Calculated properties

Within r2SCAN meta-GGA, ordered Sc₂ZnIn₀.₅Ga₀.₅ (space group R3̄m) is found to have an absorption of a small sphere in water (400 to 700 nm) of 15 μm²/μm³ and an absorption of a small sphere in water (700 to 1350 nm) of 3.8 μm²/μm³.
Within r2SCAN meta-GGA, LiCrAl₆ intermetallic (space group P4/mmm) is found to have an absorption of a small sphere in water (400 to 700 nm) of 8.3 μm²/μm³ and an absorption of a small sphere in water (700 to 1350 nm) of 2.5 μm²/μm³.
TiWRe intermetallic (space group Cmcm) was studied in r2SCAN meta-GGA, where its absorption of a small sphere in water (400 to 700 nm) equals 9.1 μm²/μm³ and its absorption of a small sphere in water (700 to 1350 nm) equals 4.2 μm²/μm³.
Within r2SCAN meta-GGA, Sc₂TiAuO (scandium titanium gold oxide) (space group P4/mmm) is found to have an absorption of a small sphere in water (400 to 700 nm) of 20 μm²/μm³ and an absorption of a small sphere in water (700 to 1350 nm) of 5.5 μm²/μm³.
Within r2SCAN meta-GGA, NdPt₅ intermetallic (space group P6/mmm) is found to have an absorption of a small sphere in water (400 to 700 nm) of 14 μm²/μm³ and an absorption of a small sphere in water (700 to 1350 nm) of 4.0 μm²/μm³.
Within r2SCAN meta-GGA, La2Zn4In3Al (space group P-4m2) is found to have an absorption of a small sphere in water (400 to 700 nm) of 13 μm²/μm³ and an absorption of a small sphere in water (700 to 1350 nm) of 4.9 μm²/μm³.
Within r2SCAN meta-GGA, W2Rh (space group I4/mmm) is found to have an absorption of a small sphere in water (400 to 700 nm) of 8.4 μm²/μm³ and an absorption of a small sphere in water (700 to 1350 nm) of 2.9 μm²/μm³.
Within r2SCAN meta-GGA, ZrAgZn intermetallic (space group C2/m) is found to have an absorption of a small sphere in water (400 to 700 nm) of 17 μm²/μm³ and an absorption of a small sphere in water (700 to 1350 nm) of 5.3 μm²/μm³.